Calculated properties

[GGA-PBEsol] Li2IrBr6 [P-31m]: near-Fermi-level density of states (DOS, window half-width ≈ 0.4 eV) = 0.637 states/eV per atom, near-EF spin polarization = -12.79 %, largest single-site spin moment (m_max) = 0.331 μ_B
[GGA-PBEsol] As2NbSi2Ti [P4mm], neutral vacancy on the As sublattice (VAs) (next to 4 As, 4 Nb and 1 Ti), cell size N_atoms = 24: near-Fermi-level density of states (DOS, window half-width ≈ 0.4 eV) = 0.408 states/eV per atom
[r²SCAN+SOC] Ga2ScZn2 [I4/mmm]: near-Fermi-level density of states (DOS, window half-width ≈ 0.4 eV) = 0.237 states/eV per atom
[HSE] TlY3 [R-3m], (111) biaxial strain, ε∥ = +0.75%: near-Fermi-level density of states (DOS, window half-width ≈ 0.4 eV) = 1.170 states/eV per atom
[optB86b-vdW] AsGeLa2Ni2 [P-6m2]: near-Fermi-level density of states (DOS, window half-width ≈ 0.4 eV) = 0.716 states/eV per atom
[r²SCAN] CaNiSi3 [I4mm], neutral vacancy on the Ni sublattice (VNi), cell size N_atoms = 25: near-Fermi-level density of states (DOS, window half-width ≈ 0.4 eV) = 0.286 states/eV per atom
[GGA-PBEsol] Bi3Ca2Zn2 [P-1], neutral Ca antisite on the Zn site (CaZn) (site 2 of 2), cell size N_atoms = 28: near-Fermi-level density of states (DOS, window half-width ≈ 0.4 eV) = 0.159 states/eV per atom
[r²SCAN+SOC] AlCu2Ta [P4mm], neutral vacancy on the Al sublattice (VAl), cell size N_atoms = 32: near-Fermi-level density of states (DOS, window half-width ≈ 0.4 eV) = 0.447 states/eV per atom